Simulation summary

We ran ωB97M-V//ωB97X-D3(BJ) on the gas-phase dissociative electron attachment e⁻ + BH2(tBu) → BH(tBu)⁻ + H (remark: not checked against measurements; a ground state's spin is unsure) and found that its thermodynamic energy threshold E_thr at 0 K is 4.21 eV.
We ran transition-state theory on rev-vdW-DF2//r2SCAN+rVV10 on the reaction O-H* + AlMe2(OiPr) → O-AlMe2* + iPrOH (AlMe2(OiPr) = isopropoxodimethylaluminium) at a full inhibitor layer of bis(dimethylamino)dimethylsilane (bound by SiMe2(NMe2)2 + H* → SiC4H12N* + C2H7N; 1.8 per nm²), less one molecule per cell, on OH-terminated amorphous Al2O3 (7.2 OH nm⁻²) (1.11 nm² slab cell, gas phase at 10 Pa) (remark: not checked against measurements; one patch of a glass that a learned potential made; the slab has a lower form; with estimated vibrations) and found that its log10 k_fwd (k_fwd in s⁻¹, adsorbed reactant) at 250 °C is 7.2.
We ran r2SCAN+rVV10 on tetrakis(ethylmethylamido)hafnium adsorbed on a full inhibitor layer of butanethiol (bound by BuSH → C4H9S* + ½ H2; 6.1 per nm²), less one molecule per cell, on Cu (111), bare (A = 1.48 nm² per cell) and found that its shortest intermolecular H···H contact (molecule to inhibitor) is 2.13 Å, its vertical distance of the precursor's Hf above the undisturbed layer's highest heavy atom is 3.8 Å and its total Bader charge of the adsorbed molecule is 0.01 e.
When the gas-phase dissociative electron attachment e⁻ + (SiMe2OMe)2O → (CH3)2SiOSi(CH3)2OCH3⁻ + OCH3 (parent molecule: 1,3-dimethoxytetramethyldisiloxane) is calculated with ωB97M-V//ωB97X-D3(BJ) (remark: not checked against measurements), the thermodynamic energy threshold E_thr at 0 K is 4.05 eV.
We ran PBEsol ΔSCF on HSE06 geometries on the mean line of the regular Zn atoms inside the amorphous InGaZnO4 in a stack of amorphous SiO2 on amorphous InGaZnO4 (remark: one small model of the interface) and found that its Zn 2p3/2 BE vs. amorphous InGaZnO4 VBM (calibrated to one measured line) is 1020.07 eV.
When Pd on Si's site in 4H-SiC (space group P63mc) (4H polytype, hexagonal (h) Si site, charge -1, 3 unpaired electrons, no free-carrier scattering, averaged over directions) is calculated with r2SCAN + T-matrix and Boltzmann transport (remark: this method missed its lab check on dopants that give free carriers; the defect's scattering is probably a little low; leaves out scattering by the defect's spin or reorientation), the defect density threshold for 10% suppression of κ_ph at T = 300 K is 1.4e+18 cm⁻³ and the defect density threshold for 50% suppression of κ_ph at T = 300 K is 4.7e+19 cm⁻³.
We ran scalar-relativistic PBE0 on the Al–Kr pair (neutral atoms, isolated) (lowest-energy electronic solution found, vs. two non-interacting atoms) (remark: not checked against measurements) and found that its pair potential V(r) at r = 0.5 Å is 978.1 eV, its pair potential V(r) at r = 0.6 Å is 562.5 eV, its pair potential V(r) at r = 0.7 Å is 333.0 eV, its pair potential V(r) at r = 0.8 Å is 210.4 eV, its pair potential V(r) at r = 0.9 Å is 140.9 eV and its pair potential V(r) at r = 1 Å is 97.88 eV.
We ran rev-vdW-DF2 on the band of the antisymmetric Si-C stretch of CH3 bonded to Si (mixed with the skeletal bend at Si bonded to two C and two O; rock of CH3 bonded to Si; one mode per cell) at the reacting site after the step O-H* + O-SiMe2(NMe2)* → (O)2SiMe2* + HNMe2 (earlier: SiMe2(NMe2)2 binds at O-H and loses NMe2 as HNMe2) on amorphous SiO2 surface with 4.1 OH groups per nm² (in-plane cell area of 1.5 nm²) (remark: not checked against measurements; one small patch, and a learned potential made the glass; the product may have lower forms) and found that its surface-normal component of the infrared intensity per cell is 13 km/mol.
When cubic PtAg3 (space group #221) is calculated with r2SCAN + spin-orbit coupling (remark: not checked against measurements), the ballistic conductance per unit area across the (001) plane is 0.655 ×10¹⁵ S/m², the ballistic conductance per unit area across the (110) plane is 0.694 ×10¹⁵ S/m², the ballistic conductance per unit area across the (111) plane is 0.686 ×10¹⁵ S/m² and the orientation-averaged ballistic conductance per unit area is 0.672 ×10¹⁵ S/m².
We ran optB88-vdW//rev-vdW-DF2 on the reaction Cu(hfac)2(g) + 4 [AlH(CH3)2]2(g) → CuAl2(s) + 2 Al(hfac)(CH3)2(g) + 4 Al(CH3)3(g) + 4 H2(g) (hfac: hexafluoroacetylacetonate) (remark: this method missed its lab check, putting depositions too far uphill) and found that its reaction energy (electronic) is -2.43 eV, its free energy change of the reaction at 200 °C, 1 bar of each gas is -6.00 eV, its free energy change of the reaction at 300 °C, 1 bar of each gas is -6.68 eV and its free energy change of the reaction at 400 °C, 1 bar of each gas is -7.37 eV.
When an O atom (bonded to 1 In, 1 Ga and 2 Zn at 1.97 to 2.24 Å) in In-Ga-Zn oxide (amorphous, 3:1:2 metal atomic ratio) (pristine, quenched model 5) is calculated with HSE06 on r2SCAN geometries (remark: such values missed their lab check; a learned potential made the glass), the ¹⁷O quadrupolar coupling constant C_Q is 2.84 MHz.
We ran ωB97M(2)//PBE0-D3(BJ) on the gas-phase reaction Al(iPr-amd)(CH3)2 → Al(iPr-amd)(CH3) + CH3 (iPr-amd: N,N'-diisopropylacetamidinate) (remark: not checked against measurements) and found that its molar reaction enthalpy at 298 K is 364.2 kJ/mol.
When the reaction H* + Cl* → HCl(g) (recombinative desorption) at the two atoms of one dimer (Si-H and Ge-Cl) on 2×1-reconstructed Si(001), otherwise H-terminated (A = 2.36 nm² per surface cell) is calculated with HSE06-D3(BJ)//r2SCAN+rVV10 with a ωB97M-V cluster correction (remark: not checked against measurements), the reaction energy ΔE_r to the isolated products is 2.55 eV, the reaction energy with products still adsorbed is 2.50 eV and the energy required to desorb the gaseous product is 0.05 eV.
We ran LAK on r2SCAN geometries on an In atom (bonded to 6 O at 2.13 to 2.27 Å) (the lower in coupling of 2 such) in In-Ga-Zn oxide (amorphous, 5:1:6 metal atomic ratio) (pristine, quenched model 1) (remark: such values missed their lab check, which had only other elements; a learned potential made the glass) and found that its ¹¹⁵In nuclear quadrupole coupling constant (C_Q) is -93 MHz.
We ran ωB97X-D3(BJ) on the product complex of the gas-phase reaction Hf(N(CH3)2)3Cp + Si(OH)(NH2)3 → Hf(OSi(NH2)3)(N(CH3)2)3 + CpH (singlet; second reactant: a molecular model of a silanol on nitride; surface modeled: silicon nitride) and found that its Hf–C separation for the bond that undergoes scission in the reaction is 3.29 Å, its Mayer bond order of the Hf–C bond broken in the reaction is 0.15, its H–O separation for the bond that undergoes scission in the reaction is 2.73 Å, its Mayer bond order of the H–O bond broken in the reaction is 0.00, its Hf–O separation for the bond created by the reaction is 2.07 Å and its Mayer bond order for the hafnium–oxygen bond established in the course of the reaction is 0.78.
When gaseous Zr(OiPr)⁺ (triplet, cation of: isopropoxozirconium) is calculated with ωB97X-D3(BJ), the ZPE correction is 2.686 eV.
We ran HSE06 band edges on the r2SCAN+rVV10 line-up on a short-circuited SrMoO3/KNbO3/SrMoO3 (001) capacitor with a tetragonal P4mm film and MoO2-terminated electrodes (film: 17 cation layers, termination: KO, electrodes: SrMoO3 (cubic perovskite) strained to the film, model: abrupt single-domain) (remark: this method missed its lab check; sensitive to the k-mesh; carriers spilled into the film in r2SCAN+rVV10, so barriers and fields reflect a pinned band edge, not the interface) and found that its n-type Schottky barrier with polarisation pointing away from the interface is 0.26 eV, its E_C − E_F at the interface that the polarisation points towards is -0.22 eV, its hole Schottky barrier height with polarization pointing away from the interface is 2.65 eV and its hole Schottky barrier height with polarization pointing toward the interface is 3.12 eV.
We ran RPBE//rev-vdW-DF2 on the reaction CH3CHC(O)CCHCHC* + O* → CH3CC(O)CCHCHC* + OH* on Ir(111) and found that its barrier height from the separately adsorbed reactants is 1.17 eV.
When calcium-doped tetragonal ZrO2 (space group P42/nmc) with Ca on 9.38% of its cation sites and compensating vacancies on 4.69% of its O sites (zero stress, one Zr29Ca3O61 special quasirandom structure (SQS)) is calculated with PBEsol (remark: the same calculation in r2SCAN+rVV10 missed its lab check; the tetragonal cell is distorted, and is tetragonal only on average), the average clamped static dielectric constant is 36.9, the minimum principal value of the static relative permittivity tensor at fixed strain is 29.0, the middle principal static relative permittivity at fixed strain is 36.4 and the maximum principal static dielectric constant, strain-clamped is 45.3.
When a Ga atom (bonded to 4 O; 2.46 Å from the defect) at an O vacancy (charge 0; the missing O was bonded to 1 In and 2 Ga; nearest metals In at 1.6 Å, Ga at 1.6 Å, Ga at 2.5 Å, Ga at 3.3 Å and Ga at 3.6 Å) in low-density a-InGaZnO4 (ρ = 4.75 g/cm³) is calculated with r2SCAN (remark: such values missed their lab check; a learned potential made the glass; includes a lasting rearrangement of the glass), the ⁷¹Ga NMR quadrupolar coupling parameter C_Q is 29.3 MHz and the EFG asymmetry parameter η is 0.63.
We ran r2SCAN on r2SCAN+rVV10 geometries on a surface N atom (bonded to 2 H and Si, and to Hf of the adsorbate; 0.2 Å above the adsorbate-free surface's top heavy atom) beside the adsorbed product of the step N-H* + Hf(OtBu)4 → N-Hf(OtBu)3* + tBuOH on NH2/NH-terminated β-Si3N4(0001) with 6.0 NH2 nm⁻² and 6.0 NH nm⁻² (θ = 0.67 nm⁻²) (remark: the product may have lower forms) and found that its N Bader charge (ground state) is -1.62 e and its Bader charge on N in the core-hole state, including the charge of the hole is -1.45 e.
When N migration by the interstitial mechanism in TaC (space group Fm-3m) (at the highest saddle for diffusion in three dimensions, N next to 4 C and 4 Ta) is calculated with r2SCAN, the net Bader charge of nitrogen is -1.30 e and the N Bader volume is 7.4 Å3.
When the Cd–Lu pair (neutral atoms, isolated) (lowest-energy electronic solution found, vs. two non-interacting atoms) is calculated with scalar-relativistic ωB97M-V (remark: not checked against measurements), the pair potential V(r) at r = 2.6 Å is 0.278 eV and the pair potential V(r) at r = 2.8 Å is -0.081 eV.
We ran LAK on r2SCAN geometries on an In atom (bonded to 7 O; to 6 O without the defect; 3.34 Å from the defect) at an O vacancy holding two H (charge 0; as two H on metals; the missing O was bonded to 4 In; nearest metals In at 2.1 Å, In at 2.4 Å, In at 2.7 Å, In at 2.8 Å and In at 3.5 Å) in amorphous In2O3 (a-In2O3) (remark: such values missed their lab check, which had only other elements; a learned potential made the glass; includes a lasting rearrangement of the glass) and found that its ¹¹⁵In nuclear quadrupole coupling constant (C_Q) is -232 MHz.
We ran HSE06 on a Ca(W) center in 2H-tungsten disulphide (space group #194) and found that its charge-state transition level (0/-1) referenced to the VBM is 0.17 eV, its charge-state transition level (0/-1) under the CBM is 1.42 eV, its charge-state transition level (-1/-2) referenced to the VBM is 0.83 eV and its charge-state transition level (-1/-2) under the CBM is 0.76 eV.
When the gas-phase reaction BBr3(NH2Me) → BBr3 + MeNH2 is calculated with PBE0-D3(BJ) (remark: this method missed its lab check), the BDE at 298 K is 140.7 kJ/mol and the reaction entropy ΔS_r (298 K, 1 bar) is 166 J/(mol K).
When a N(O) center in monoclinic HZO (space group #7) (alloy with ordered site occupancies, energetically preferred defect structure taken separately for each charge) is calculated with DD-r2SCAN (remark: the supercell may bias an open shell's anisotropy; not checked against measurements), the lowest eigenvalue of the elastic dipole tensor in charge state +2, with the Fermi level at the VBM (positive for lattice expansion) is 4.2 eV, the P_2 (principal elastic dipole components ordered P_1 ≤ P_2 ≤ P_3, positive = expansive), q = +2, E_F = E_VBM is 7.4 eV and the maximum principal elastic dipole, charge +2, E_F − E_VBM = 0 (positive for expansion) is 14.4 eV.
We ran PBEsol on rutile-phase TiO2 ((110) film clamped to the lattice of IrO2, space group Cmm2, the ideal rutile cell's axes a ≤ b) (remark: the same calculation in PBEsol on the r2SCAN+rVV10 structure missed its lab check) and found that its optical relative permittivity parallel to a is 7.24, its high-frequency relative permittivity ε_∞ in the b direction is 7.24 and its high-frequency relative permittivity parallel to the c axis is 7.19.
We ran transition-state theory on r2SCAN+rVV10 on tricarbonyl(trimethylenemethane)ruthenium adsorbed on a full inhibitor layer of thiophene (bound by thiophene → C4H4S*; 2.5 per nm²) on Ru (0001), bare (A = 1.57 nm² per cell) (remark: not checked against measurements; with estimated vibrations) and found that its Arrhenius activation energy of molecular desorption at 250 °C is 0.75 eV, its log10 A (s⁻¹), molecular desorption, 250 °C is 17.6, its base-10 logarithm of the rate constant for desorption of the intact molecule in s⁻¹ at 150 °C is 8.6, its base-10 logarithm of the rate constant for desorption of the intact molecule in s⁻¹ at 250 °C is 10.4 and its base-10 logarithm of the rate constant for desorption of the intact molecule in s⁻¹ at 350 °C is 11.5.
When gaseous Si(CF3) (name: (trifluoromethyl)silicon) is calculated with B2GP-PLYP-D3(BJ)//ωB97X-D3(BJ) (remark: not checked against measurements), the vertical ionization potential is 8.44 eV, the AIE (cation rearranges) is 6.55 eV, the EA (vertical) is 1.64 eV and the vertical detachment energy of the anion is 1.91 eV.
When gaseous GeI3⁻ (singlet, anion of: triiodogermyl radical) is calculated with ωB97X-D3(BJ), the Ge–I interatomic distance (central atom to ligand) is 2.637 Å and the I–Ge–I angle is 98 degrees.
We ran r2SCAN+rVV10 on polar Pca2₁ HfO2 with cation-site fractions of 12.5% Gd and 12.5% Ta (zero stress, one Hf24Gd4Ta4O64 special quasirandom structure (SQS)) and found that its average effective coordination number of O is 3.3 and its average bond length of O is 2.128 Å.